Simulation summary

formula & system & functional & remark & ⁷¹Ga C_Q [MHz] & quadrupolar asymmetry parameter ηQ \\
\hline
amorphous-phase InGaZnO4 & Ga atom (bonded to 4 O at 1.82 to 1.92 Å), quenched, defect-free, sample ID 5 & r2SCAN meta-GGA & such values missed their lab check; a learned potential made the glass & -19.2 & 0.65 \\